{"formula": "Pt2Cu3", "sg": "Pm", "case": "neutral Pt-on-Cu antisite (site 1 of 6), 30-atom cell", "xc": "DFT-PBEsol", "electronic density of states near the Fermi level (within about 0.4 eV) [states/eV per atom]": 0.633}
{"formula": "TiMg7H16", "sg": "No. 225", "case": "neutral Ti self-interstitial, 24-atom supercell", "xc": "DFT (r2SCAN)", "electronic density of states near the Fermi level (within about 0.4 eV) [states/eV per atom]": 0.129, "net spin magnetization integrated over the cell [Bohr magnetons]": 1.272, "maximum atom-resolved spin moment [Bohr magnetons]": 0.440}